Calculated properties

r²SCAN run on missing N atom near the SiO₂-on-Si₃N₄ interface, at a depth of 3.1 Å in amorphous Si₃N₄ from interface 1, 3-fold coordinated by Si (remark: one site in one model; the glass itself may hold the carrier; not converged with the cell's size; the same calculation in HSE06 missed its lab check) finished: thermodynamic charge-state transition energy (-1/-3) measured from the valence band top of amorphous Si₃N₄ = 2.73 eV, thermodynamic charge-state transition energy (-3/-4) measured from the valence band top of amorphous Si₃N₄ = 3.42 eV